| formula | system | method | remark | charge state stable throughout the band gap of Si₀.₅Ge₀.₅ [e] |
|---|---|---|---|---|
| a regular Si-Si bond with added O near the interface of SiO2 on Si0.5Ge0.5(001) strained to Si | 1.6 Å into the Si0.5Ge0.5 from interface 1 | r2SCAN | one site in one model; shallow levels aren't counted | 0.00 |
| Si dangling bond (backed by one Ge, one O and one Si) with As in place of the Si near the interface of HfO2/SiO2 on Si0.5Ge0.5(001) strained to Si | 0.6 Å below interface 1 on the Si₀.₅Ge₀.₅ side, top SiO₂/Si₀.₅Ge₀.₅(001) interface | r2SCAN | one site in one model; shallow levels aren't counted | 0.00 |